Simulation summary

compound	system	method	remark	result
Sb in place of one Al atom 4.7 Å below the Al-terminated θ-CuAl2(001) surface	-	rev-vdW-DF2	this method missed its lab check on pure metals	formation energy of substitutional Sb at the Al site relative to SbH3(g) − 3/2 H2(g) and Al(s) -0.55 eV
amorphous In-Ga-Zn oxide (In:Ga:Zn = 2:2:1)	O atom (bonded to 1 In, 2 Ga and 1 Zn; to 1 In and 2 Ga without the defect; 3.71 Å from the defect) at interstitial H (charge -1; as a hydroxyl; nearest metals In at 2.5 Å, In at 2.7 Å, Ga at 2.8 Å, In at 2.8 Å and In at 2.9 Å)	r2SCAN	such values missed their lab check; a learned potential made the glass; metals trap two of the electrons, and in HSE06 such forms are almost never as stable as charge +1	electric quadrupole coupling constant C_Q of the O-17 nucleus -2.54 MHz; η (EFG) 0.88
SiMe4 adsorbed on bare monoclinic HfO2(-111)	coverage 0.76 per nm², intact	r2SCAN+rVV10	-	shortest bond length between an H atom of the adsorbate and an Hf atom of the surface 2.59 Å
pristine AlN(10-10)	recoil ejection of N from the surface, kick along the outward normal to the N atom, which has 3 N-Al bonds to the surface and is outermost, 0.93 nm² cell at 0 K	r2SCAN molecular dynamics	not checked against measurements	residual outward E_k of escaped N (est., E_recoil = 11.28 eV) 0.77 eV; residual outward E_k of escaped N (est., E_recoil = 12.87 eV) 2.89 eV